Simulation summary

Task: estimate the r²SCAN result for Pt3In2 (P6_3/mmc, No. 194).
Answer: cell volume per atom 18.9 A^3/atom